Simulation summary

[DD-PBE0 on HSE06 geometries] wurtzite ZnO, Li_Zn–S_O, charge 0, spin 1/2, about Cs symmetry, nucleus: S with 3 Zn at 2.28 to 2.30 Å and 1 Li at 2.43 Å, part of the defect and with the most spin (remark: this charge is never the stable one; the isotropic part lacks core polarization): isotropic ³³S hyperfine constant = 15.0 MHz, anisotropic ³³S hyperfine parameter b (A∥ = a + 2b) = 60.9 MHz
[DD-PBE0 on HSE06 geometries] α-quartz SiO2 (P3_221, no. 154), S_O–Zr_Si, charge -1, spin 1/2, about C1 symmetry, nucleus: S with 1 Si at 2.02 Å and 1 Zr at 2.47 Å, part of the defect, 2.47 Å from the atom with the most spin (remark: the isotropic part lacks core polarization): isotropic ³³S hyperfine constant = -5.29 MHz, anisotropic ³³S hyperfine parameter b (A∥ = a + 2b) = 4.66 MHz